First-principles data

HSE06-D3(BJ)//r2SCAN+rVV10 run on clean Ge(001)-2x1 with its in-plane lattice constant changed by +1.5%, reaction Si2H6(g) → SiH3* + SiH3* (dissociative adsorption; the two halves go to facing atoms of two dimer rows) at whichever two nearby dimer atoms give the lowest path (bare Ge and bare Ge), lateral cell area of 2.64 nm² (remark: r2SCAN+rVV10 missed its lab check on barriers; a lower path may exist) finished: activation barrier from the adsorbed state = 1.05 eV, energy of the transition state above the separated reactants = 0.30 eV, overall kinetic barrier (largest cumulative energy climb between any state and a later one) = 1.05 eV
r2SCAN+rVV10 run on Si(111) covered by 1 ML H (one per top Si atom), etch step (*Si)SiH2F → *SiH + SiHF(g) (SiHF leaving), A = 1.15 nm² per surface cell (remark: this method missed its lab check on barriers; the products lie above the transition state; the saddle covers only part of the step; the saddle may be that of another motion) finished: barrier height = 2.05 eV, overall energy barrier, desorption included (largest energy rise from any state to any later state) = 2.55 eV
PBE0-D3(BJ) on r2SCAN+rVV10 geometries run on a-BN with sp² hybridization, reaction B-N + NH3 → B-NH2 + H-N of one molecule with one B-N bond, attack at the B of one BN3 unit, 1.5 Å bond taken as typical, leaving N shared by 3 B at 114° and 115° to this bond (remark: barely checked against measurements; the glass is a bond-switching model; other bonds change too; probably about 0.2 eV too low, to judge by coupled cluster on molecules; the highest of 2 saddles; includes the molecule's move from another atom, where it may react more easily) finished: energy barrier relative to the most stable pre-reaction complex at the bond = 1.71 eV
rev-vdW-DF2//r2SCAN+rVV10 run on 4H-polytype SiC, (0001̄) surface with bilayer steps, remaining dangling bonds terminated by H, reaction SiCl3CH3(g) → SiCl2CH3* + Cl* (dissociative adsorption; SiCl2CH3 goes to the C atom and Cl to the Si atom) at an atom of a step's edge and the lower terrace's nearest (bare Si and bare C), lateral cell area of 2.62 nm² (remark: r2SCAN+rVV10 missed its lab check on barriers) finished: activation barrier from the adsorbed state = 0.51 eV, energy of the transition state above the separated reactants = -0.15 eV, ΔE‡_rev = 0.92 eV, overall kinetic barrier (largest cumulative energy climb between any state and a later one) = 0.51 eV
HSE06-D3(BJ)//r2SCAN+rVV10 run on hydroxylated wz-ZnO(0001) with 5.6 bridging OH per nm², reaction O-ZnEt* + O3 → O-Zn(OOOEt)* (oxidant's insertion; following O-H* + ZnEt2 → O-ZnEt* + C2H6; the grafted Zn is bonded to one O and one OH of the surface), lateral cell area of 1.08 nm² (remark: not checked against measurements; an electron probably moves on adsorption; its electronic state is in doubt; one determinant describes ozone poorly; the polar slab has an unscreened field; the surface has already gained unpaired spins) finished: activation barrier from the adsorbed state = 0.15 eV
HSE06-D3(BJ)//r2SCAN+rVV10 with a ωB97M-V cluster correction run on Ge(001)-(2×1):H surface, apart from the reacting sites, reaction Si2H6(g) → Si2H5* + H* (dissociative adsorption; Si2H5 goes to the Ge atom and H to the Sn atom) at the two atoms of one dimer (bare Ge and bare Sn), lateral cell area of 2.56 nm² (remark: r2SCAN+rVV10 missed its lab check on barriers; a lower path may exist) finished: activation barrier from the adsorbed state = 1.27 eV, energy of the transition state above the separated reactants = 0.71 eV, ΔE‡_rev = 2.23 eV, overall kinetic barrier (largest cumulative energy climb between any state and a later one) = 1.27 eV
HSE06-D3(BJ)//r2SCAN+rVV10 run on aminated m-HfO₂(001) with 3.8 bridging NH₂ and 3.8 bridging OH per nm², etch step *Hf + *OH + HBr(g) → *Hf-Br + H2O(g) (HBr turning OH into H2O), A = 1.06 nm² per surface cell (remark: not checked against measurements; a lower path may exist; the surface is metastable, as it has a lower form) finished: intrinsic activation energy (relative to the adsorbed reactant) = 0.10 eV, ΔETS (relative to the separated reactants) = -0.28 eV
optB88-vdW//r2SCAN+rVV10 run on SiO₂ (amorphous, dried, strained exposed Si, 1.4 free OH/nm²), reaction HfCp(NMe2)3 → Hf(C5H5)(NMe2)2* + NMe2* (opening one of the surface's Si-O bonds; HfCp(NMe2)3 = (cyclopentadienyl)tris(dimethylamido)hafnium), slab cell with a surface area of 1.45 nm² (remark: r2SCAN+rVV10 missed its lab check on barriers; a lower path may exist; an unconfirmed saddle; one patch of a glass that a learned potential made; the adsorbed molecule has a nearly broken bond; the slab has a lower form) finished: Ea from the adsorbed state = 1.21 eV
r2SCAN+rVV10 run on clean Ta(110), reaction RuCp2 → Ru(C5H5)* + C5H5* (dissociative adsorption), lateral cell area of 1.23 nm² (remark: this method missed its lab check on barriers; a higher saddle may lie on the way; the saddle covers only a later part of the step) finished: transition-state energy relative to an intermediate = 0.44 eV, energy of the transition state above the separated reactants = -3.49 eV, ΔE‡_rev = 1.60 eV
r2SCAN+rVV10 run on clean Ru(0001), reaction PhCOOH → C7H5O2* + H* (by C-H scission; PhCOOH = benzoic acid), slab cell with a surface area of 1.01 nm² (remark: this method missed its lab check on barriers) finished: Ea from the adsorbed state = 0.88 eV, saddle-point energy relative to the isolated reactants = -2.57 eV
ωB97M-V//r2SCAN+rVV10 run on amorphous Si₂N₂O surface terminated with 1.7 NH₂, 3.4 OH and 3.4 NH groups per nm², reaction aniline → NHPh* + H* (by N-H scission, opening one of the surface's Si-N bonds), slab cell with a surface area of 1.18 nm² (remark: r2SCAN+rVV10 missed its lab check on barriers; its edge-sharing tetrahedra may be unusually reactive; one patch of a glass that a learned potential made; the slab has a lower form) finished: Ea from the adsorbed state = 1.83 eV, saddle-point energy relative to the isolated reactants = 0.99 eV
HSE06-D3(BJ)//r2SCAN+rVV10 run on Al₂O₃(0001) (α phase, bare surface), ligand transfer O* + SiF4 → O-SiF3* + F*, which hands F to a top Al atom (originally bonded to 3 O), A = 1.37 nm² per surface cell (remark: not checked against measurements; the saddle may be that of another motion) finished: intrinsic activation energy (relative to the adsorbed reactant) = 0.43 eV, ΔETS (relative to the separated reactants) = -1.77 eV, activation barrier in the reverse direction = 1.41 eV
HSE06-D3(BJ)//r2SCAN+rVV10 run on amorphous InGaZnO₄ surface with an OH density of 6.9 nm⁻², reaction O-ZnEt* + H2O → O-Zn(OH)* + C2H6 (co-reactant's ligand exchange; following O-H* + ZnEt2 → O-ZnEt* + C2H6; the grafted Zn is bonded to two O of the surface), lateral cell area of 1.16 nm² (remark: r2SCAN+rVV10 missed its lab check on barriers; one patch of a glass that a learned potential made; the barrier may be largely the molecule's release from another site) finished: activation barrier from the adsorbed state = 1.47 eV, energy of the transition state above the separated reactants = 0.57 eV, reverse activation energy from the adsorbed products = 1.08 eV
HSE06-D3(BJ)//r2SCAN+rVV10 run on AlN(0001̄) with adsorbed H, reaction SiH4(g) + H* → SiH3* + H2(g) (exchange with a surface group; the molecule's H atom bonds to the surface group's H atom, and the rest of the molecule stays on the surface) at a surface N atom, three-quarters of the surface atoms H-terminated, A = 1.00 nm² per cell (remark: not checked against measurements) finished: activation barrier from the adsorbed state = 0.69 eV, energy of the transition state above the separated reactants = 0.18 eV, reverse activation energy from the adsorbed products = 0.70 eV, overall activation energy, largest rise from any state to a later one, with desorption included = 0.69 eV
r2SCAN+rVV10 run on β-Si₃N₄(0001) bearing 6.0 NH₂ groups and 6.0 NH groups per nm², reaction N-H* + SiMe3(NHSiMe3) → N-SiMe3* + SiMe3(NH2) (first ligand exchange), lateral cell area of 1.50 nm² (remark: this method missed its lab check on barriers) finished: activation barrier from the adsorbed state = 2.10 eV, energy of the transition state above the separated reactants = 1.46 eV, reverse activation energy from the adsorbed products = 2.14 eV, overall activation energy, largest rise from any state to a later one, with desorption included = 2.10 eV
optB88-vdW//r2SCAN+rVV10 run on pristine (100) surface of TiN, reaction BuSH → SBu* + H* (by S-H scission, with the H going to the surface's N; BuSH = butanethiol), slab cell with a surface area of 1.16 nm² (remark: r2SCAN+rVV10 missed its lab check on barriers) finished: Ea from the adsorbed state = 0.36 eV, saddle-point energy relative to the isolated reactants = -0.71 eV
HSE06-D3(BJ)//r2SCAN+rVV10 run on otherwise clean Si(001)-2×1 with one Ga atom occupying the closest equivalent top site that is not bonded to the site, reaction H* + H* → H2(g) (recombinative desorption) at the two atoms of one dimer (Si-H and Si-H), lateral cell area of 2.36 nm² (remark: r2SCAN+rVV10 missed its lab check on barriers) finished: forward activation energy = 2.53 eV, reverse activation energy from the adsorbed products = 0.55 eV
rev-vdW-DF2//r2SCAN+rVV10 run on clean W(110), reaction Zr(NMe2)4 → Zr(NMe2)3* + NMe2* (Zr(NMe2)4 = tetrakis(dimethylamido)zirconium), slab cell with a surface area of 1.13 nm² (remark: r2SCAN+rVV10 missed its lab check on barriers; a higher saddle may lie on the way; crowded by its periodic images) finished: Ea from the adsorbed state = 0.41 eV, saddle-point energy relative to the isolated reactants = -3.16 eV
r2SCAN+rVV10 run on H-terminated Si₀.₅Ge₀.₅(100)-(2×1) surface with one H per dimer atom, etch step (*Ge)2(*SiH)GeH + H(g) → (*Ge)(*SiH)GeH2 + *Ge• (H• breaking the Ge-Ge back bond), A = 1.22 nm² per surface cell (remark: this method missed its lab check on barriers; no saddle was found; one random arrangement of the alloy; semilocal DFT tends to lower or remove radicals' barriers) finished: barrier height measured from the initial state of the reaction path = 0.00 eV
r2SCAN+rVV10 run on bare RuO2(110), reaction aniline → C6H6N* + H* (by C-H scission), 1.18 nm² cell (remark: this method missed its lab check on barriers; r2SCAN+rVV10's magnetism here may be an artefact) finished: Ea from the adsorbed state = 0.70 eV, saddle-point energy relative to the isolated reactants = -1.80 eV
rev-vdW-DF2//r2SCAN+rVV10 run on Cl-covered Mo(110) (5.4 Cl atoms per nm² on the terrace), etch step *MoCl2 + *Cl → MoCl3(g) (the Mo is an adatom, and takes Cl from the terrace), A = 1.12 nm² per surface cell (remark: not checked against measurements; a structure isn't fully relaxed) finished: barrier height = 0.91 eV, reverse activation energy from the adsorbed products = 0.15 eV
rev-vdW-DF2//r2SCAN+rVV10 run on amorphous MoO₃, OH coverage 4.1 nm⁻² (native MoOx model), reaction MoO2Br2 → MoO2Br* + Br*, slab cell with a surface area of 1.46 nm² (remark: r2SCAN+rVV10 missed its lab check on barriers; from a constrained structure, not a true saddle; one patch of a glass that a learned potential made) finished: Ea from the adsorbed state = 0.47 eV, saddle-point energy relative to the isolated reactants = -0.33 eV
r2SCAN+rVV10 run on clean Cu(111), reaction HfCp2Cl2 → Hf(C5H5)Cl2* + C5H5* (HfCp2Cl2 = dichlorobis(cyclopentadienyl)hafnium), slab cell with a surface area of 0.88 nm² (remark: this method missed its lab check on barriers; a higher saddle may lie on the way; crowded by its periodic images; the saddle covers only part of the step) finished: Ea from the adsorbed state = 0.80 eV, saddle-point energy relative to the isolated reactants = -0.19 eV
optB88-vdW//r2SCAN+rVV10 run on clean Co(0001), reaction WF6 → WF5* + F*, slab cell with a surface area of 0.84 nm² (remark: r2SCAN+rVV10 missed its lab check on barriers; a higher saddle may lie on the way) finished: Ea from the adsorbed state = 0.03 eV, saddle-point energy relative to the isolated reactants = -0.28 eV